Computed values

trigonal Co3CuAl2 (#156), (11-20) slab, 6.5 Å film by EAM (force field) => surface energy γ 1.68 J m⁻²
tetragonal MgPtGa3 (#107), (100) slab, 7.6 Å film by HSE06 hybrid DFT (remark: doubtful: it includes the strain energy of another functional's geometry) => surface energy γ 0.94 J m⁻²